DFT results

We ran DFT-PBEsol on Ag2 Nb1 Ta2 W1 (space group Cmmm, No. 65) and found that its formation energy is 0.3 eV per atom.
When In2 Pd3 (space group I4/mmm, No. 139) is calculated with optB88-vdW (remark: doubtful: it includes the strain energy of another functional's geometry), the formation energy is -0.4 eV per atom.
When Ti6Ga2C (space group P4/mmm) is calculated with DFT (LDA) (remark: doubtful: it includes the strain energy of another functional's geometry), the formation energy is -0.5 eV per atom.
We ran DFT-PBEsol on Ca2ScNbO6 (space group Fm-3m) and found that its formation energy is -3.1 eV per atom.